Simulation summary

Calculations on brittle cleavage along a (100) sheet of Li solutes occupying Mo lattice sites in Mo in Im-3m, No. 229 (2.52 Li atoms/nm² (1 per 4 primitive surface cells), charge-neutral supercell, cleaved between atomic layers 1.58 Å apart) with r²SCAN+rVV10 on r²SCAN geometries (remark: not checked against measurements; r2SCAN probably overstates the clean faces' magnetism) yield a change in work of separation per Li solute atom vs. the undoped crystal, without surface relaxation of -2.91 eV, a rigid-block cohesive strength estimated at the separation of maximum traction in r2SCAN of 39.4 GPa and a peak traction change Δσ_max/σ_max,0 relative to the pure crystal (estimated at the r²SCAN peak opening) of -11.7 %.